When CsCl-type LiPb is calculated with CHGNet 0.3.0 (machine-learned potential), the v_L (polycrystal) is 2.175 km/s, the transverse sound velocity v_t of the polycrystalline aggregate is 0.729 km/s and the Debye temperature derived from elastic moduli is 87.42 K.
We ran CHGNet 0.3.0 (machine-learned potential) on CdHgCo4O8 [F-43m] and found that its v_L (polycrystal) is 3.686 km/s, its transverse sound velocity v_t of the polycrystalline aggregate is 1.546 km/s and its Debye temperature derived from elastic moduli is 234.0 K.
We ran PET-OMat-S (machine-learned potential) on Ru₂FePb [#225] and found that its v_L (polycrystal) is 4.750 km/s, its transverse sound velocity v_t of the polycrystalline aggregate is 2.293 km/s and its Debye temperature derived from elastic moduli is 305.3 K.
We ran GFN1-xTB (tight binding) on beta-tin Si and found that its v_L (polycrystal) is 8.688 km/s, its transverse sound velocity v_t of the polycrystalline aggregate is 4.921 km/s and its Debye temperature derived from elastic moduli is 635.9 K. Measurements on Si (Fd-3m) find a longitudinal speed of sound of 8.4 km/s (298 K) and a transverse speed of sound of 5.34 km/s. Measurements on Si (phase not stated) find a Debye temperature of 645 K (listed as high-temperature value).